Task: estimate the DFT-HSE06 result for ZrTiCu (P4/mmm) (remark: without LO-TO splitting).
Answer: highest Γ-point phonon frequency 271 cm^-1

Task: estimate the MACE-MPA-0 (machine-learned potential) result for tetragonal ordered Hf0.5Ti0.5Al3 (P4/mmm).
Answer: lowest Γ-point phonon frequency excluding acoustic modes (imaginary reported as negative) 121.0 cm^-1

Task: estimate the vdW-DF result for tetragonal CuRuLaB2 (I-4m2).
Answer: electronic density of states near the Fermi level (within about 0.2 eV) 0.535 states/eV per atom

Q: What does DFT-r2SCAN give for tetragonal GaB2N2P (I-4m2) (at 3 GPa)?
A: The lowest Γ-point phonon frequency excluding acoustic modes (imaginary reported as negative) is 212.1 cm^-1, the direction-averaged lattice contribution to the thermal conductivity at room temperature is 41.51 W/m·K, the 300 K lattice thermal conductivity (LTC) transverse to the c axis is 48.19 W/m·K and the mean phonon thermal conductivity κ_ph at room temperature, excluding phonon-isotope scattering is 44.08 W/m·K.

Q: What does DFT-PBEsol give for PdNiGe (P4/nmm) (+0.5% uniaxial strain along [001])?
A: The room-temperature resistivity is 12.1 uOhm cm.

Task: estimate the HSEsol+SOC result for orthorhombic ordered CsLi2As0.5Sb0.5 (Pmm2) (remark: doubtful).
Answer: m_h* (harmonic average over directions) 0.386 m₀

Task: estimate the PET-OMAD-S+D3(BJ) (machine-learned potential) result for tetragonal TiCs2I2Br4 (I4/mmm).
Answer: elastic stiffness coefficient c44 15.02 GPa, Γ-point frequency of the computational cell's topmost phonon branch 255.9 cm^-1, ν (Hill average) 0.261, polycrystalline longitudinal elastic wave velocity v_l 2.447 km/s, transverse elastic wave velocity in the polycrystal 1.392 km/s and θ_D from the mean sound velocity 144.2 K

Q: What does SG4 give for tetragonal In3CdBa (I-4m2) (+1% uniaxial strain along [100])?
A: The electronic density of states near the Fermi level (within about 0.2 eV) is 0.358 states/eV per atom.

Q: What does DFT-r2SCAN give for orthorhombic PbCdCu2S2Se2 (Fmm2)?
A: The formation energy from the elements is -0.41 eV/atom.

Task: estimate the DFT-HSE06 result for tetragonal Al2FeMn (P4/mmm) (+2% biaxial strain in the (100) plane, other dimensions held) (remark: without LO-TO splitting).
Answer: highest Γ-point phonon frequency 294 cm^-1

Q: What does DFT-PBEsol give for trigonal ordered Mg0.5Zn0.5RuGa (P-3m1)?
A: The formation energy from the elements is -0.18 eV/atom.

Q: What does rVV10 give for tetragonal Ca2K3F7 (I4/mmm) (remark: doubtful)?
A: The m_h* (harmonic average over directions) is 5.469 m₀.